Calculated properties

According to PBE+D3, rhombohedral Sb<sub>2</sub>STe<sub>2</sub> in R3m, No. 160 has a C13 of 24.81 GPa, a C33 of 45.98 GPa, a C44 of 29.99 GPa and a Poisson's ratio ν<sub>H</sub> in the Hill approximation of 0.251. At the PBE level, orthorhombic Mn<sub>4</sub>Hf<sub>2</sub>Si<sub>5</sub> in Ibam, No. 72 shows a V/N of 13.5 Å³/atom. According to HSEsol, an isolated sheet of Sn<sub>2</sub>ZrTiS<sub>8</sub> has a calculated bandgap of 0.89 eV. According to r2SCAN, Y2OTe2 in P-6m2 has a V/N of 27.8 Å³/atom. At the PBE level, D019 Fe3Sn in P63/mmc (-0.5% biaxial strain in the (0001) plane) shows an out-of-plane strain ε<sub>⊥</sub> for the (0001) orientation of 0.358 %. According to SevenNet-0 (machine-learned potential), Hf3SiO8 in Cmmm (Pmmn order) has a V/N of 11.5 Å³/atom. According to r²SCAN+D4, wurtzite GaP in P63mc has a direction-averaged hole mass m<sub>h</sub> (harmonic mean) of 0.285 m_e. In experiments on GaP (phase not stated), the hole mass is 0.6 m_e (4 K). At the PET-MAD-S 1.6 (machine-learned potential) level, rhombohedral Pb<sub>4</sub>SeTe<sub>3</sub> in R-3m, No. 166 (+1.5% uniaxial strain along [11-20]) shows a ΔE vs. the undeformed cell of 0.779 meV per atom and a uniaxial stress (+ tensile, − compressive) of 0.515 GPa. According to HSE06@PBE, monoclinic SnSiO<sub>4</sub> in Pc, No. 7 (+2% uniaxial strain along [010]) has a calculated bandgap of 4.94 eV. At the RPBE+D3 level, Li2AuAgSn2 in P-6m2 (-1% biaxial strain in the (0001) plane) shows a density of states within about 0.2 eV of the Fermi energy of 0.277 states/eV per atom, a ΔE vs. the undeformed cell of 2.116 meV per atom and an average of the two in-plane principal stresses (tension taken as positive) of -1.723 GPa. According to PBEsol, Ca2RuTaO6 in P4/mmm has a crystal density of 6.223 g cm⁻³, an avg. NN distance r<sub>NN</sub> of 2.082 Å, a lattice constant a of 3.943 Å, a c lattice constant of 7.863 Å and a mean distance d<sub>avg</sub> of the 12 nearest atoms from the Ca site of 2.799 Å. According to MS2, monoclinic Sn<sub>4</sub>Ge<sub>3</sub>Si<sub>5</sub> in Cm, No. 8 (+3% biaxial strain in the (100) plane) has a V/N of 27.6 Å³/atom. At the PET-OMat-S (machine-learned potential) level, Bi2 Mg1 Sn1 in R3m shows a V/N of 33.7 Å³/atom. According to PBEsol, orthorhombic WMoN<sub>2</sub> in Imm2, No. 44 (-1% uniaxial strain along [010]) has a V/N of 9.8 Å³/atom. According to PBE+D3(BJ), orthorhombic MoAsI in Pnma, No. 62 (+1% biaxial strain in the (001) plane) has a maximum first-shell bond length around arsenic of 2.886 Å and an out-of-plane strain ε<sub>⊥</sub> for the (001) orientation of -0.502 %. According to PET-MAD-S 1.6 (machine-learned potential), monoclinic ScAl<sub>2</sub>N<sub>3</sub> in Cm, No. 8 has a formation energy from the elements of -1.68 eV per atom.